Simulation summary

1. substitutional N at the S site in a freestanding 2H-MoS2 monolayer under a tensile biaxial strain of 2%: HSE06 (remark: not checked against measurements) formation energy when neutral (from N2 gas and α-S) 2.41 eV
2. Hf on W's site beside a vacancy of Se in free-standing monolayer 2H-WSe2: HSE06 (remark: not checked against measurements) formation energy when neutral (from hcp Hf, bcc W and solid Se) 1.95 eV